Computed values

- Pca2₁ Hf0.75Zr0.25O2 with 6.25% Ti on the cation sites, 0 GPa, Hf23Zr7Ti2O64 quasirandom supercell, single configuration, single domain, 1-axis on the long axis, 3-axis on the polarization vector as defined from cubic fluorite: r2SCAN (remark: not checked against measurements) piezo coefficient d33 -2.1 pm/V, piezo coefficient d31 -8.0 pm/V, piezo coefficient d32 -2.3 pm/V, piezo coefficient d15 -6.8 pm/V, piezo coefficient d24 6.5 pm/V, d33,f with in-plane substrate clamping, along c -4.44 pm/V
- Ge-doped wurtzite ZnO with Ge on 2.08% of cation sites and charge-compensating vacancies on 2.08% of cation sites, 0 GPa, Zn46GeO48 quasirandom supercell, single configuration, one polar domain: HSE06 (remark: the same calculation in r2SCAN+rVV10 missed its lab check) piezo coefficient d33 10.3 pm/V, piezo coefficient d31 -5.0 pm/V, piezo coefficient d15 -10.1 pm/V, d33,f with in-plane substrate clamping, along c 5.60 pm/V
- Hf0.75Zr0.25O2:Ba (Pca2₁, 6.25% cation-site substitution, 3.12% of O sites vacant for charge balance), 0 GPa, Hf23Zr7Ba2O62 quasirandom supercell, single configuration, single domain, 1-axis on the long axis, 3-axis on the polarization vector as defined from cubic fluorite: r2SCAN+rVV10 (remark: not checked against measurements) piezo coefficient d33 -2.7 pm/V, piezo coefficient d31 -2.0 pm/V, piezo coefficient d32 -4.0 pm/V, piezo coefficient d15 -3.6 pm/V, piezo coefficient d24 5.2 pm/V, d33,f with in-plane substrate clamping, along c -4.58 pm/V
- polar orthorhombic HfO2 (space group Pca2_1) with 3.12% of the cations replaced by Y and 1.56% of the anions replaced by H, 0 GPa, Hf31YO63H quasirandom supercell, single configuration, single domain, 1-axis on the long axis, 3-axis on the polarization vector as defined from cubic fluorite: PBEsol (remark: not checked against measurements) piezo coefficient d33 -2.0 pm/V, piezo coefficient d31 -2.4 pm/V, piezo coefficient d32 -1.9 pm/V, piezo coefficient d15 -2.4 pm/V, piezo coefficient d24 7.3 pm/V, d33,f with in-plane substrate clamping, along c -3.40 pm/V
- w-AlN with 25% of the cation sites occupied by Mg and 25% by Hf (dopants filling adjacent c-planes in sequence), unstrained single-domain Al24Mg12Hf12N48 supercell: PBEsol (remark: the same calculation in r2SCAN+rVV10 missed its lab check) piezo coefficient d33 12.5 pm/V, piezo coefficient d31 -5.3 pm/V, piezo coefficient d15 -6.7 pm/V, d33,f with in-plane substrate clamping, along c 6.95 pm/V
- wurtzite-type GaN with beryllium substituted on 4.17% and silicon on 4.17% of the cation sites, 0 GPa, Ga44Be2Si2N48 quasirandom supercell, single configuration, one polar domain: LDA (remark: the same calculation in r2SCAN+rVV10 missed its lab check) piezo coefficient d33 2.6 pm/V, piezo coefficient d31 -1.4 pm/V, piezo coefficient d15 -3.1 pm/V, d33,f with in-plane substrate clamping, along c 1.89 pm/V
- polar orthorhombic (Pca21) ZrO2 with Sc on 6.25% of the cation sites and H on 3.12% of the anion sites, stress-free, one quasi-random Zr30Sc2O62H2 cell, single domain, axis 1 the long one and 3 along the polarization as counted from fluorite: LDA (remark: not checked against measurements) piezo coefficient d33 -3.1 pm/V, piezo coefficient d31 -0.5 pm/V, piezo coefficient d32 -2.9 pm/V, piezo coefficient d15 -1.9 pm/V, piezo coefficient d24 8.4 pm/V, d33,f with in-plane substrate clamping, along c -4.32 pm/V
- wurtzite GaN with Sr on 16.7% of the cation sites and Sn on 16.7% of the cation sites, stress-free, one quasi-random Ga32Sr8Sn8N48 cell, single domain: r2SCAN+rVV10 (remark: this method missed its lab check; the gap is narrow, which makes responses unsure; linear only in small strains; functionals disagree widely) piezo coefficient d33 3.4 pm/V, d33,f with in-plane substrate clamping, along c 1.35 pm/V
- polar orthorhombic (Pca21) ZrO2 with Mg on 3.12% of the cation sites, compensating vacancies on 1.56% of the O sites and uncompensated vacancies on 3.12% of the O sites, stress-free, one quasi-random Zr31MgO61 cell, single domain, axis 1 the long one and 3 along the polarization as counted from fluorite: r2SCAN+rVV10 (remark: not checked against measurements; functionals disagree widely) piezo coefficient d33 -3.3 pm/V, d33,f with in-plane substrate clamping, along c -4.26 pm/V
- polar orthorhombic (Pca21) HfO2 with Y on 12.5% of the cation sites and W on 6.25% of the cation sites, 0 GPa, Hf26Y4W2O64 quasirandom supercell, single configuration, single domain, 1-axis on the long axis, 3-axis on the polarization vector as defined from cubic fluorite: PBEsol (remark: not checked against measurements) piezo coefficient d33 -2.5 pm/V, piezo coefficient d31 -4.7 pm/V, piezo coefficient d32 -1.9 pm/V, piezo coefficient d15 -3.7 pm/V, piezo coefficient d24 7.6 pm/V, d33,f with in-plane substrate clamping, along c -4.45 pm/V
- Y-doped wurtzite ZnO with Y on 12.5% of cation sites and charge-compensating vacancies on 6.25% of cation sites, 0 GPa, Zn39Y6O48 quasirandom supercell, single configuration, one polar domain: PBEsol (remark: the same calculation in r2SCAN+rVV10 missed its lab check) piezo coefficient d33 13.9 pm/V, piezo coefficient d31 -5.8 pm/V, piezo coefficient d15 -12.1 pm/V, d33,f with in-plane substrate clamping, along c 8.59 pm/V
- polar orthorhombic (Pca21) Hf0.5Zr0.5O2 with Zn on 3.12% of the cation sites and W on 3.12% of the cation sites, 0 GPa, Hf15Zr15ZnWO64 quasirandom supercell, single configuration, single domain, 1-axis on the long axis, 3-axis on the polarization vector as defined from cubic fluorite: HSE06 (remark: not checked against measurements) piezo coefficient d33 -1.8 pm/V, piezo coefficient d31 -7.7 pm/V, piezo coefficient d32 -1.7 pm/V, piezo coefficient d15 -5.5 pm/V, piezo coefficient d24 5.9 pm/V, d33,f with in-plane substrate clamping, along c -4.04 pm/V
- wurtzite ZnS alloyed with Cd at 41.7% of the cation sites, 0 GPa, Zn28Cd20S48 quasirandom supercell, single configuration, one polar domain: r2SCAN (remark: not checked against measurements) piezo coefficient d33 4.4 pm/V, piezo coefficient d31 -2.5 pm/V, piezo coefficient d15 -7.0 pm/V, d33,f with in-plane substrate clamping, along c 2.49 pm/V